Simulation summary

r²SCAN gives a freestanding sheet of MoW2NbS8 [Pm, monoclinic] (1 layer thick) an electronic DOS in a window of about ±0.2 eV centered on the Fermi energy of 0.273 states/eV per atom. GGA-PBEsol gives the (101) surface plane of Mo5W4Ta [P4/mmm, tetragonal] (12.4-Å-thick slab) a surface energy σ of 3.83 J m-2. GGA-PBEsol gives a neutral hydrogen interstitial defect (H_i) in IrAg2CaF8 [P2/m, monoclinic] (36-atom cell, chemical potentials of the pure elements) (remark: doubtful) an energy of formation of 0.84 eV. GGA-PBEsol predicts that the (100) surface plane of AlCuPd2 [I4/mmm, tetragonal] (8.0-Å-thick slab) has an electron work function of 4.73 eV. mBEEF predicts that RhCo3Nb4 [Fmm2, orthorhombic] (remark: doubtful: it includes the strain energy of another functional's geometry) has a formation energy referenced to the Pmma phases of NbRh and NbCo of 27.79 meV per atom. HSE predicts that the (110) surface plane of BiCuBa [I4_1md, tetragonal] (10.0-Å-thick slab) has a CBM depth below vacuum of 2.96 eV. GGA-PBEsol gives the (100) surface plane of Zn2ZrSb [I-4m2, tetragonal] (4.0-Å-thick slab) a surface energy σ of 1.29 J m-2. GGA-PBEsol gives InBaP [P4/nmm, tetragonal] a bulk modulus B0 of 35 GPa. SevenNet-0 (machine-learned potential) gives Al3PtCa2 [R-3m, rhombohedral] an elastic stiffness c44 of 22.32 GPa and a Hill-averaged Poisson ratio of 0.375. r2SCANh predicts that Sb2Te3 [C2/m] has a theoretical E_gap of 0.55 eV. As measured, Sb2Te3 (phase not stated) has a band gap of 0.3 eV (approximate value, p-type). r²SCAN predicts that a neutral vacant cobalt site (Vac_Co) in GaPtCoTi [R3m, rhombohedral] (32-atom cell, chemical potentials of the pure elements) has an energy of formation of 0.06 eV. PET-OMat-S (machine-learned potential) gives a neutral vacant indium site (Vac_In) (site 1 of 4) in Ga2In4As5Sb [P1, triclinic] (24-atom cell, chemical potentials of the pure elements) an energy of formation of 2.91 eV.